Task: estimate the LDA result for a sheet of BN (+1.5% biaxial strain in its plane).
Answer: EA 1.9 eV

Q: What does PBE give for a sheet of GeBiSbTe4?
A: The EA is 4.2 eV.

Task: estimate the PBE result for a sheet of BiSbSe2Te.
Answer: EA 4.8 eV

Task: estimate the optB88-vdW result for a sheet of Bi2InSbTe6 (+1% biaxial strain in its plane) (remark: doubtful).
Answer: EA 4.7 eV